Crystal & Space group & experiment & Method & Calculated band gap [eV] \\
\hline
bismuth trioxide & No. 159 & Bi2O3 (α, P21/c): band gap = 2.84 eV (powder) & HSE06 & 2.49 \\